Calculated properties

With HSE06, we obtain for S on O's site next to Sr on Hf's site in monoclinic HfO2 in P21/c (charge -1, spin 1/2, on the O site with 3 Hf at a mean 2.08 Å, about C1 symmetry, nucleus: S with 2 O at 2.33 to 2.56 Å, 3 Hf at 2.44 to 2.73 Å and 1 Sr at 2.92 Å, part of the defect and with the most spin) (remark: this charge is never the stable one) a ³³S nuclear quadrupole coupling constant of -30.7 MHz, a quadrupolar asymmetry parameter η_Q of 0.11, a local spin population from Voronoi analysis of 0.576 electrons, a site-projected net spin of s character (PAW sphere) of 0.015 electrons, an integrated p spin density inside the atomic PAW sphere of 0.378 electrons and a d-projected spin magnetization within the atom's PAW sphere of 0.004 electrons.